DFT results

According to r2SCAN+rVV10, a vacant O site near the interface between SiO<sub>2</sub> and relaxed Si<sub>0.25</sub>Ge<sub>0.75</sub>(001) (1.4 Å into the amorphous SiO2 from interface 1, total charge 0, reaction: Si-Si + H2 → Si-H + H-Si) (remark: one path at one site in one model; the products have a lower arrangement; not checked against measurements) has an E<sub>FS</sub> − E(site⁰) − E(H<sub>2</sub>, gas) of 0.67 eV.
At the DFT-HSE06 level, an O vacancy near the SiO<sub>2</sub>/Al<sub>0.25</sub>Ga<sub>0.75</sub>N interface, polar faces of Al<sub>0.25</sub>Ga<sub>0.75</sub>N (5.9 Å into the amorphous SiO2 from interface 1, the metal face, (0001), of Al0.25Ga0.75N against SiO2, total charge 0, reaction: among the atoms of Si-Si + H2, a step that breaks H-H and forms Si-H and Si-H) (remark: one path at one site in one model; may include a change elsewhere in the stack; not checked against measurements) shows an E<sub>FS</sub> − E(site⁰) − E(H<sub>2</sub>, gas) of -2.75 eV.
At the DFT-r2SCAN level, a regular Ga-O bond near the interface of Al<sub>2</sub>SiO<sub>5</sub> on GaN(0001) (0.1 Å into the amorphous Al2SiO5 from interface 1, the Ga face, (0001), of GaN against Al2SiO5, total charge 0, reaction: Ga-O + H2 → Ga-H + H-O) (remark: one path at one site in one model; the products have a lower arrangement; not checked against measurements) shows an E<sub>FS</sub> − E(site⁰) − E(H<sub>2</sub>, gas) of 1.85 eV.